Calculated properties

At the r2SCAN+rVV10 level, NiAl(110) + 13.0 Cl/nm² (adsorbed on the bare surface) (0.92 nm² surface cell) (remark: a rebuilt layer, which a real surface needn't reach; from a provisional projection) shows a mean Cl-Al ICOHP for added Cl bonded to 1 Al of -7.22 eV and an average Cl–Al ICOBI of added Cl atoms coordinated to 1 Al of 0.91. According to r2SCAN+rVV10, chlorine-exchanged hydroxylated α-Al2O3(0001) (15.3 bridging OH nm⁻², 0.7 nm⁻² of them replaced by Cl) (1.37 nm² surface cell) (remark: from a provisional projection) has a mean Cl-Al ICOHP for added Cl bonded to 1 Al of -4.13 eV and an average Cl–Al ICOBI of added Cl atoms coordinated to 1 Al of 0.46.